PBEsol+DMFT gives Zr2Co2Li (Immm, No. 71) a largest persistent d-electron local moment in the paramagnet of 0.136 μ_B, a maximum equal-time d-shell moment of 1.430 μ_B and a QP mass enhancement of 1.189.

HSE06 gives FeTe3 (P2_1/m, No. 11) an electronic DOS in a window of about ±0.2 eV centered on the Fermi energy of 0.283 states/eV per atom.

PBEsol gives Hf2MnIr2NiAl2 (P-4m2) an elastic tensor component C33 of 287.2 GPa, an elastic tensor component C44 of 98.65 GPa, a ν_VRH of 0.321, a longitudinal acoustic velocity (polycrystalline average) of 4.969 km s⁻¹, a polycrystalline transverse sound velocity of 2.552 km s⁻¹ and a Debye temperature derived from elastic moduli of 348.6 K.

r2SCAN gives Pd3Co2In2 (C2/m) a calculated electronic band gap of 0.00 eV.

PBEsol predicts that RbTaF6 (rubidium hexafluorotantalate(V)) (R-3m, No. 166) has a strong-absorption edge at α = 10 × 10⁴ cm⁻¹ of 6.612 eV, a spectral reflectance at 589 nm of 4.153 %, an index of refraction at 589 nm of 1.512, an Im(ñ) at 589 nm of 0.000, an index of refraction at 193 nm of 2.027 and an Im(ñ) at 193 nm of 0.016.

PET-MAD-S 1.6 (machine-learned potential) predicts that SrPtGa2Si (I4mm, No. 107) (under 5 GPa pressure) has a V/N of 18.7 Å^3/atom.

r²SCAN50 predicts that antiperovskite Ca3SnO (Pm-3m, No. 221) (under 0.5 GPa pressure) has a calculated electronic band gap of 2.40 eV.

MACE-MPA-0 (machine-learned potential) predicts that SrLiP (P6_3/mmc, No. 194) has an arithmetic mean of the Voigt and Reuss shear moduli of 32.25 GPa, an E_Hill of 78.45 GPa, an elastic tensor component C11 of 99.86 GPa, an elastic tensor component C12 of 26.89 GPa, an elastic tensor component C13 of 24.95 GPa and an elastic tensor component C33 of 68.30 GPa.